At the PBEsol+D3(BJ) level, ordered Mg0.25Hg0.125Zn0.625Te (P3m1, trigonal) shows a m_e* of 0.09 m₀. According to r2SCAN meta-GGA, LiO2Cl (Cmcm, orthorhombic) has a m_e* of 1.82 m₀. According to r2SCAN+D3(BJ), NaVOCl4 (C2, monoclinic) (remark: doubtful) has a m_e* of 2.93 m₀. According to v2-sregTM, SrIn2SnO6 (R3) has a m_e* of 0.24 m₀. According to optB88-vdW, Mg4HgS2Se3 (R3m) has a m_e* of 0.14 m₀. According to r2SCAN meta-GGA, ordered Cd0.6Mg0.4S0.2Te0.8 (R3m, rhombohedral) has a m_e* of 0.16 m₀. At the r2SCAN meta-GGA level, Li2HgSiSe4 (I-42m, tetragonal) shows a m_e* of 0.19 m₀. According to r2SCAN meta-GGA, Zn2ScAl3O8 (R-3m, rhombohedral) has a m_e* of 0.38 m₀. At the vdW-DF3-opt1 level, NaLi3HfS4 (P-43m, cubic) shows a m_e* of 1.04 m₀. According to r2SCAN meta-GGA, Zn5Se3Te2 (R3m) has a m_e* of 0.12 m₀. At the HSE06 hybrid DFT level, Sr6ZrO8 (Fm-3m, cubic) shows a m_e* of 0.51 m₀. According to HSE06 hybrid DFT, Ti2Pt2PbSi (P-4m2, tetragonal) (remark: doubtful) has a m_e* of 1.64 m₀. At the DFT (PBEsol) level, Ga2Al5As5P2 (R3m, rhombohedral) shows a m_e* of 0.20 m₀. At the DFT (PBEsol) level, Sr3CaCl8 (I4/mmm) (remark: doubtful) shows a m_e* of 0.68 m₀. According to DFT (PBEsol), Li2AcAlTeSe2S (P1) (remark: doubtful) has a m_e* of 0.56 m₀. According to r2SCAN meta-GGA, Ga2Ge2O7 (Fd-3m, cubic) has a m_e* of 0.23 m₀. At the DFT (PBEsol) level, CsKPtH2 (R3m) shows a m_e* of 0.70 m₀. According to MGGAC, TlPbTeI (R3m, rhombohedral) has a m_e* of 0.54 m₀. According to DFT (PBEsol), SrCoO6Br (P312, trigonal) (remark: doubtful) has a m_e* of 1.67 m₀. According to vdW-DF-cx, LiZrIrPb (F-43m, cubic) has a m_e* of 1.17 m₀. At the PBEsol+D3(BJ) level, Cs2ZnGeCl6 (Fm-3m, cubic) shows a m_e* of 0.30 m₀. At the AM05+U+SOC level, CaMnS2O8 (C2/m, monoclinic) (remark: doubtful) shows a m_e* of 0.54 m₀. At the r2SCAN meta-GGA level, ordered Cd0.2Zn0.8S0.2Te0.8 (I-4, tetragonal) shows a m_e* of 0.12 m₀. At the DFT (PBEsol) level, CsLi2RhCl6 (R-3, rhombohedral) (remark: doubtful) shows a m_e* of 2.37 m₀. At the DFT-LDA level, CsMg2Cd2P3 (R-3m, rhombohedral) shows a m_e* of 0.32 m₀. At the vdW-DF level, Sr3Ca3GeO8 (C2/m) shows a m_e* of 0.46 m₀. At the DFT-LDA level, MgZnSb2O7 (C2, monoclinic) shows a m_e* of 0.28 m₀. According to MGGAC, LiGaSe2 (P-4m2) has a m_e* of 0.23 m₀. At the r2SCAN+D3(BJ) level, Lu2NbPO8 (P-42m, tetragonal) shows a m_e* of 2.43 m₀. According to BEEF-vdW, K2LiScI6 (I4/m) (remark: doubtful) has a m_e* of 2.50 m₀. According to DFT-LDA, LuAlB2O6 (R-3, rhombohedral) has a m_e* of 1.35 m₀. At the DFT-LDA level, Mg4ZnCdSe6 (C2/m, monoclinic) (remark: doubtful) shows a m_e* of 0.24 m₀.